DFT results

When CsBa5Ta4Nb2O18 in P-6m2 is calculated with r2SCAN meta-GGA, the redness a* less yellowness b* is 10.
When LiTi6N7 in R-3, rhombohedral is calculated with r2SCAN meta-GGA, the redness a* less yellowness b* is 14.